When the etch step (*O)3Si(OH) + HF(g) → (*O)2SiF(OH) + *OH (HF breaking the Si-O back bond) on α-quartz SiO<sub>2</sub>(10-10) with 7.6 vicinal silanols per 100 Å² (simulation box with 1.31 nm² in-plane area) is calculated with HSE06-D3(BJ)//r2SCAN+rVV10 (remark: not checked against measurements), the binding energy of the reactant to the surface (negative if bound) is -0.64 eV.

When the etch step F2(g) → F (on a further Ge) + F (on a further H), with the surface's Ge-Ge and Ge-H parted, which frees HF, with the surface's Ge-Ge formed (the first reaction of F2 near the Ge-Ge back bond of (*Ge)(*GeH)GeF2; once the site has reacted with 1 HF) on Ge(110) with a monolayer of H (one on each outermost Ge atom) (simulation box with 1.36 nm² in-plane area) is calculated with rev-vdW-DF2//r2SCAN+rVV10 (remark: not checked against measurements), the binding energy of the reactant to the surface (negative if bound) is -0.12 eV and the relative energy of the product (separated reactants = 0) is -5.55 eV.